Computed values

crystal  case  method  remark  result
an extra N atom in amorphous Ta4N5  mean over cells  r2SCAN meta-GGA  not checked against measurements; an unconverged hop may be higher; exchange with the host's own atoms wasn't searched, and may be easier; a learned potential made the glass  zero-point correction to the activation energy of permeation (from N2 gas) 0.01 eV
an extra H atom in amorphous Pd78Cu6Si16  mean over cells  r2SCAN meta-GGA  this method missed its lab check on diffusion barriers; a learned potential made the glass  zero-point correction to the activation energy of permeation (from H2 gas) 0.03 eV